With SevenNet-0 (machine-learned potential), we obtain for GaAlO3 (R-3) (R-3 order with 62% unlike pairs) an energy per atom referenced to the R32-ordered phase with 75% unlike pairs of 6.822 meV/atom.